Calculated properties

## In4BSb2As3 (No. 160)
GGA-PBEsol results
density of states within about 0.2 eV of the Fermi level: 0.146 states/eV per atom

## CsNaBr2 (P4/nmm), -0.75% biaxial strain in the (001) plane
r²SCAN results
remark: doubtful
hole mass (harmonic mean over directions): 1.306 m_e

## BaPtN (P42/mmc)
AM05 results
density of states within about 0.2 eV of the Fermi level: 0.292 states/eV per atom

## Pb3HgSe2Te2 (No. 38)
AM05 results
remark: doubtful: it includes the strain energy of another functional's geometry
formation energy: -0.39 eV per atom

## Os2Co3Ge (No. 164)
PBEsol+DMFT results
calculated band gap: 0.00 eV

## Zr2W3Cr (No. 166)
WC results
density of states within about 0.2 eV of the Fermi level: 0.522 states/eV per atom

## Rb2CuCrI6 (P-3m1)
HSE results
largest spin moment on one atom: 3.225 μB

## WMo2TaSe8 (P3m1)
LDA results
density of states within about 0.4 eV of the Fermi level: 0.220 states/eV per atom

## 8H-ZnS, -2.4% isotropic strain within the (11-20) plane
N12 results
hole mass (harmonic mean over directions): 0.464 m_e
experiment: unstrained ZnS (phase not stated): hole mass = 0.58 m_e

## LiScTiCoCu2Al3 (No. 6)
PET-OMat-S (machine-learned potential) results
bulk modulus: 96 GPa

## Fe3CoPtNi7 (No. 47), +0.5% isotropic strain within the (001) plane
HSE results
calculated band gap: 0.00 eV

## KInBr3 (No. 148)
r²SCAN results
formation energy: -1.46 eV per atom

## Ti2SiGe (No. 12), -0.5% isotropic strain within the (100) plane
GGA-PBEsol results
volume: 14.8 Å³ per atom

## MoW3 (Cmcm)
HLE17 results
density of states within about 0.2 eV of the Fermi level: 0.563 states/eV per atom

## MgCePt2P2 (No. 164)
N12-SX results
calculated band gap: 0.00 eV

## K3SF (No. 221)
GW (G₀W₀@r2SCAN) results
calculated band gap: 4.61 eV